formula & case & method & remark & E_TS relative to the separated reactants [eV] & energy barrier with respect to the adsorbed state [eV] & TS energy on the inhibited surface relative to that on the uninhibited surface, each at its best site [eV] \\
\hline
hydroxylated m-ZrO₂(1̄11) surface (4.5 bridging OH/nm²) & reaction O-H* + Ru(EtCp)2 → O-Ru(EtCp)* + EtCpH (Ru(EtCp)2 = bis(ethylcyclopentadienyl)ruthenium) at a full inhibitor layer of trimethoxy(propyl)silane (bound by Si(nPr)(OMe)3 + H* → SiC5H13O2* + CH4O; 2.3 per nm²), 1.33 nm² periodic slab model & r²SCAN+rVV10 & not checked against measurements; from a constrained structure, not a true saddle & 3.97 & 4.65 & 3.18 \\